First-principles data

r2SCAN+rVV10 with PBEsol's Born charges and ε∞ run on perovskite CaTiO₃:Nd,Al (1 Nd_Ca + 1 Al_Ti per 8 f.u.), single stress-free SQS, space group P1, pseudocubic axes a ≤ b ≤ c, single-domain response at 0 K and constant strain (remark: this method missed its lab check; the perovskite cell's tilts and polarity may come from its cation order; the cell is polar, so this may be a frozen ferroelectric's response; r2SCAN+rVV10 overestimates undoped CaTiO3's permittivity) finished: differential permittivity along b averaged over fields from −1 to +1 MV/cm = 124, change in b-axis polarization from 0 to 1 MV/cm, for the stiffer sign of the field = 10.89 μC/cm², energy storage density at 1 MV/cm along b, in the stiffer direction = 4.59 J/cm³, b-axis polarisation at 1 MV/cm relative to zero field (softer sense) = 10.90 μC/cm², charged energy density for a b-axis field of 1 MV/cm with the dielectrically softer polarity = 4.56 J/cm³
r2SCAN+rVV10 with PBEsol's Born charges and ε∞ run on perovskite-type SrZrO₃ co-doped on the Zr sublattice with 1 In and 1 Nb per 8 formula units, most stable ordering found, relaxed to zero stress, space group P1̄, pc axes ordered a ≤ b ≤ c, single domain at 0 K, clamped lattice (remark: not checked against measurements) finished: a-axis large-signal dielectric constant κ for a ±1 MV/cm field swing = 43.4, induced polarization along the a axis at E = 1 MV/cm = 3.76 μC/cm², energy-storage density W at E = 1 MV/cm (E ∥ a) = 1.86 J/cm³
LDA run on layered perovskite Sr₅Ti₄O₁₃ (Ruddlesden-Popper type) with Sn occupying 1 of the Ti sites in every 2 formula units, stress-free, space group C2, the ideal Ruddlesden-Popper cell's axes a ≤ b, single domain at 0 K and fixed strain (remark: the same calculation in r2SCAN+rVV10 missed its lab check; functionals disagree on whether it's polar; its symmetry isn't settled) finished: a-axis large-signal dielectric constant κ for a ±1 MV/cm field swing = 111, induced polarization along the a axis at E = 1 MV/cm = 9.76 μC/cm², energy-storage density W at E = 1 MV/cm (E ∥ a) = 4.21 J/cm³